Calculated properties

Cs2NaFeF6 (Fm-3m) by r2SCAN -> bulk modulus 43 GPa
orthorhombic lithium palladium chromium oxide LiPdCrO<sub>4</sub> (Imma, orthorhombic), double counting: fixed, bands: r2scan, kelvin: 600, wavelength: 633 by r2SCAN+DMFT at 600 K with no U on the anions and a fixed double counting, paramagnetic, at long wavelengths -> DMFT refractive index n in the long-wavelength limit 2.85
orthorhombic Ta<sub>3</sub>B<sub>3</sub>N (Cmcm, orthorhombic) by r2SCAN -> E<sub>f</sub> -0.90 eV per atom
monoclinic lead tin sulfide PbSnS<sub>2</sub> (P2<sub>1</sub>/c, monoclinic) by HSE06 -> theoretical band gap 1.51 eV; vs observed: PbSnS2 (Pnma): optical gap = 1.05 eV